We ran r2SCAN on Rb<sub>2</sub>AgInF<sub>6</sub> (No. 225) (in the unit cell of Cs<sub>2</sub>AgInF<sub>6</sub>) and found that its mean electron mass is 0.47 electron masses. When Sr2HfTiO6 (P4/mmm) (+3% uniaxial strain along [100], other dimensions held) is calculated with PBE, the mean electron mass is 0.63 electron masses. When YGaN2 (I41/amd) is calculated with LDA, the mean electron mass is 0.41 electron masses. We ran PBEsol on ScZnAlO<sub>4</sub> (No. 160) and found that its mean electron mass is 0.31 electron masses.